First-principles data

r2SCAN meta-GGA run on Cu2Au3Al2 in Immm finished: R(450 nm) = 61 %, R(550 nm) = 61 %, R(633 nm) = 61 %, R(650 nm) = 62 %
r2SCAN+rVV10 run on AgInBi2 in P4/mmm finished: R(450 nm) = 73 %, R(550 nm) = 70 %, R(633 nm) = 69 %, R(650 nm) = 68 %
r2SCAN meta-GGA run on Ag6Au5Ga in Immm finished: R(450 nm) = 65 %, R(550 nm) = 81 %, R(633 nm) = 85 %, R(650 nm) = 86 %
r2SCAN meta-GGA run on CaZn2GaAl in Imm2 finished: R(450 nm) = 58 %, R(550 nm) = 54 %, R(633 nm) = 52 %, R(650 nm) = 51 %